DFT results

## V-Rh compound V3Rh7, (100) slab, about 13 Å thick ({110} on the underlying cubic axes), with Au for the outermost Rh
r²SCAN results
work function: 4.36 eV